Simulation summary

(10$\bar{1}$0) wurtzite CdS surface, 14.3 Å slab by SCAN => calculated smallest direct gap 1.724 eV [observed: bulk CdS (P63mc): band gap 2.42 eV (bulk)]